First-principles data

| Formula | System | Functional | ZPE correction to the reaction energy, separated reactants → separated products [eV] |
|---|---|---|---|
| hydroxylated α-cristobalite SiO₂(101) with 4.9 single silanols per nm² | reaction O-AlMeCl* + OH → O-AlMe(OH)* + Cl (ligand's substitution by a radical; following O-H* + AlMe2Cl → O-AlMeCl* + CH4; the grafted Al is bonded to one O and one OH of the surface), periodic surface cell, 1.63 nm² | r²SCAN+rVV10 | 0.11 |